Computed values

| Compound | System | Method | Remark | Principal ¹¹¹Cd hyperfine value (smallest in size) [MHz] | Principal ¹¹¹Cd hyperfine value (middle in size) [MHz] | Principal ¹¹¹Cd hyperfine value (largest in size) [MHz] |
|---|---|---|---|---|---|---|
| Si (silicon) | substitutional Cd dopant, charge 0, spin 1, about C3v symmetry, nucleus: Cd with 4 Si at 2.47 to 2.58 Å, part of the defect, 2.57 Å from the atom with the most spin | HSE06 | the ground state is unsure; the isotropic part lacks core polarization | 127 | 127 | 237 |